First-principles data

Calculations on WMoAl2N4 in P3m1 with DFT (r2SCAN) yield a lattice constant a of 3.025 Å, a unit cell dimension c of 11.23 Å, a density ρ of 7.274 g/cm3, an average nearest-neighbor distance ⟨d_NN⟩ of 1.900 Å and a shortest interatomic distance of 1.845 Å.